Calculated properties

[DFT-r2SCAN] CoNiTi2 (P4/mmm): reflectivity for light of wavelength 450 nm = 51 %, reflectivity for light of wavelength 550 nm = 42 %, reflectivity for light of wavelength 633 nm = 44 %, reflectivity for light of wavelength 650 nm = 44 %
[DFT-r2SCAN] Au2Mg3Y (Pmc21): mean Bader effective charge QB of Y = 1.68 e, mean Bader effective charge QB of Mg = 1.47 e, mean Bader effective charge QB of Au = -3.04 e
[DFT-r2SCAN] AuBa4Ga (C2/c): electric field gradient Vzz at Ga = 4.10 ×10²¹ V/m², EFG asymmetry (Ga) = 0.95, Ga NQCC (absolute value) = 17.0 MHz, highest nuclear quadrupole resonance frequency of gallium = 9.68 MHz
[r2SCAN+rVV10 shifted to the HSE06 gap] Cm2Se2S (Cmcm): long-wavelength refractive index = 2.80, optical dielectric constant = 7.84, 589 nm refractive index = 3.23, long-wavelength birefringence = 0.114, 589 nm birefringence = 0.368, direct absorption edge (α = 1 μm⁻¹) = 2.08 eV
[r2SCAN+rVV10] Mg3O(OH)4 (P-3m1): ΔEf = -2.08 eV atom⁻¹
[DFT-r2SCAN] Ba2BiGe3Pt4 (P-4m2): avg. Bader vol. (Ba) = 24.0 Å^3, avg. Bader vol. (Pt) = 24.7 Å^3, avg. Bader vol. (Ge) = 17.4 Å^3, avg. Bader vol. (Bi) = 23.1 Å^3
[DFT-r2SCAN] Ca2InIr2 (C2/c): N(EF) with SOC = 0.66 per eV per atom
[r2SCAN+rVV10] AgKPm2S4 (Cmcm): mh* along a = 0.38 m0, effective mass of holes in the c direction = 1.4 m0, hole effective mass along [010] = 4.2 m0
[r2SCAN+rVV10 shifted to the HSE06 gap] Br2Cl4Cs2Ge (I4/mmm): refractive index at 589 nm (E ⊥ c) = 1.84, refractive index nc at 589 nm = 1.91
[r2SCAN+U+rVV10] chromium(V) fluoride (C2/c): μ_Cr = 0.85 μ_B
[DFT-r2SCAN] Mg2Ag3Al (Cmmm): real dielectric function ε1(633 nm) = -6.4, Im(ε) at 633 nm = 26
[DFT-r2SCAN] Au6Ni (C2/m) (remark: elastically unstable): stiffness matrix element C11 = 198 GPa, stiffness matrix element C12 = 106 GPa, stiffness matrix element C13 = 134 GPa, stiffness matrix element C22 = 194 GPa, stiffness matrix element C23 = 96.1 GPa, stiffness matrix element C33 = 205 GPa